First-principles data

[DFT-r2SCAN] Al3V (vanadium trialuminide) (space group I4/mmm, tetragonal), aluminum interstitial, (Al-Al)_Al dumbbell interstitial, ~⟨001⟩ orientation, D0₂₂ lattice: defect relaxation volume (108-site supercell) = 24.8 Å3